K2BC3N3 (Fdd2, orthorhombic), (010) surface, thickness t = 6.6 Å by DFT-LDA => conduction band minimum below the vacuum level 1.53 eV
KAgSe (P4/nmm, tetragonal), Au atom occupying an Ag lattice site, on 1 of 8 sublattice sites by DFT-LDA => computed largest eigenvalue gap in the neighborhood of the Fermi level 0.662 eV, computed ε(lowest unoccupied) − ε(highest occupied) 0.662 eV
Ca2GeS4 (Fddd, orthorhombic), (010) surface, thickness t = 12.1 Å by GGA-PBEsol => ionisation energy 6.08 eV
Ca2Au2AsSb (P3m1, trigonal), (11-20) surface, thickness t = 6.8 Å by GGA-PBEsol => ionisation energy 4.57 eV
RbAuSe (Cmcm, orthorhombic), (100) surface, thickness t = 6.8 Å by HSE06 hybrid DFT => computed band gap Eg 2.60 eV
V2WSi2 (P4/mbm, tetragonal), (100) surface, thickness t = 9.7 Å by N12 (remark: doubtful: it includes the strain energy of another functional's geometry) => surface formation energy 2.86 J/m^2
Mg2Co3O8 (C2/m, monoclinic) by GGA-PBEsol => magnetization M 0.23 Bohr magnetons per atom
BaPbCl4 (P4/mmm, tetragonal) by HSE06 hybrid DFT => computed band gap Eg 4.28 eV
Cs4Na4Tl4BiSb3 (R3m, rhombohedral) by HSE06 hybrid DFT => mh* (harmonic average over directions) 0.419 m_0, ΔH_mix relative to CsNaTlBi (R3m) and CsNaTlSb (R3m) 0.427 meV atom⁻¹
Rh3GeBi2 (Cmc21, orthorhombic), (100) surface, thickness t = 17.4 Å by rev-vdW-DF2 => electronic density of states near the Fermi level (within about 0.2 eV) 0.632 states/eV per atom
Sc2S3 (Fddd, orthorhombic), (100) surface, thickness t = 3.7 Å by HSEsol => conduction band minimum below the vacuum level 3.82 eV
TiRhCoSn (F-43m, cubic), (110) surface, thickness t = 8.7 Å by rVV10 (remark: not the ground state) => E_vac − EF 4.47 eV
In2AlSb3 (Pmmn, orthorhombic), neutral In vacancy (site 2 of 2), 24 atoms per supercell by HSE06 hybrid DFT => electronic density of states near the Fermi level (within about 0.4 eV) 0.325 states/eV per atom
KBS2 (R-3c, rhombohedral), Na atom occupying a K lattice site, on 1 of 6 sublattice sites by HSE06 hybrid DFT => computed largest eigenvalue gap in the neighborhood of the Fermi level 3.807 eV, computed ε(lowest unoccupied) − ε(highest occupied) 3.807 eV
LiIrPb2O6 (R3), In substituting for Pb (site 2 of 2), 1 in 8 by AM05 => electronic density of states near the Fermi level (within about 0.4 eV) 0.386 states/eV per atom
Ba8AgAs5 (I-4, tetragonal), Ge atom occupying an As lattice site (site 1 of 2), with 5% germanium by B1WC (remark: doubtful: differences from other cells or methods may come from unequal k-meshes, smearings or other settings) => largest local magnetic moment (spin contribution) 0.257 Bohr magnetons